DFT results

RbZr5N6 (space group P-3m1)
functional: r2SCAN meta-GGA
B0: 179 GPa

orthorhombic LaGaO3
functional: an optimally tuned hybrid (PBE-based)
tuned fraction of short-range exact exchange: 24.5 %
spatial spread of the Wannier orbital on which the hybrid functional is tuned: 1.47 Å²

VO (space group Cmcm)
functional: r2SCAN+U
calculated min. direct gap: 2.43 eV

Ni4MnO5 (space group R-3m)
functional: r2SCAN+U
energy above the convex hull of competing phases: 9 meV per atom